Computed values

Task: estimate the linear response in PBEsol result for Sc2SbO in Pmmn (remark: relaxed again into space group P4/nmm).
Answer: electron-phonon coupling λ 0.363

Task: estimate the r2SCAN result for the ordered Mg0.75Cd0.25O (310) surface in Pm-3m.
Answer: surface energy 1.07 J/m2

Q: What does r²SCAN+U, with HSE06's ε∞ give for V3MoO6 in R3?
A: The highest vibration at Γ, with the longitudinal shift is 697 cm⁻¹ and the width of negative permittivity between 770 and 1250 cm⁻¹ is 0 cm⁻¹.

Q: What does r2SCAN give for Ag4(SO4)Se in P213?
A: The shear modulus is 16 GPa and the Young's modulus is 43 GPa.

Task: estimate the r²SCAN's bands fitted to HSE06's (with spin-orbit coupling) result for In2TeSe4 in I4/m.
Answer: band gap of the bands used, in HSE06 with spin-orbit coupling 2.05 eV

Task: estimate the r²SCANh, of the electrons alone, at long wavelengths result for NaNbO3 in R3c.
Answer: birefringence 0.082 and refractive index 2.115

Task: estimate the the Boltzmann equation for a metal (on r²SCAN's electron-phonon coupling, with PBEsol's spin-orbit correction) result for Ni2SbTe in P-6m2.
Answer: mean free path of electrons at 300 K in r2SCAN, with any correction for spin-orbit coupling 7.4 nm, phonon-limited resistivity at 300 K 15.83 μΩ cm, resistivity at 300 K of a square wire 8 nm wide in r2SCAN, with any correction for spin-orbit coupling 28.2 μΩ cm, Drude lifetime of the electrons at 300 K in r2SCAN, with any correction for spin-orbit coupling 11.0 fs, ratio of the highest to the lowest resistivity by direction in r2SCAN, with any correction for spin-orbit coupling 1.17 and phonon-limited resistivity at 300 K along the best direction in r2SCAN, with any correction for spin-orbit coupling 15.04 μΩ cm

Q: What does r2SCAN give for the CaAg2 (011) surface in Imma?
A: The surface energy is 0.73 J/m2.

Task: estimate the strained cells' stresses (r²SCAN+rVV10) result for InGeTe3 in R-3 (temperature: 900, bands: hse06, carriers: electrons, doping: 19).
Answer: longitudinal modulus, as AMSET was given it 47 GPa

Q: What does r2SCAN give for PbGd2Se4 in P2/m?
A: The density is 6.51 g/cm³, the energy above competing phases is 27 meV/atom and the cohesive energy is 4.69 eV/atom.

Q: What does r²SCAN+U give for Y2Cr3O12 in Fddd?
A: The electronic permittivity is 3.74, the lowest optical vibration at Γ is 40 cm⁻¹, the highest vibration at Γ, with the longitudinal shift is 1041 cm⁻¹, the largest principal refractive index is 2.00 and the mean frequency of the polar vibrations is 194 cm⁻¹.

Task: estimate the r²SCAN, with independent particles result for Sc6Co2Ru in Immm.
Answer: film's extinction coefficient k at 193 nm 1.98 and film's refractive index n at 193 nm 0.92